DFT results

PdGeTeS2 (C2/m) / r2SCAN+rVV10 / E_form: -0.33 eV atom⁻¹
Tl₅MnBr₈ (No. 5) / r2SCAN+U+rVV10 / E_form: -0.93 eV atom⁻¹
Hf₄TaRu₅ (No. 123) / DFT-r2SCAN / E_form: -0.76 eV atom⁻¹
ZnNi₂O₄ (No. 1) / r2SCAN+U / E_form: -1.20 eV atom⁻¹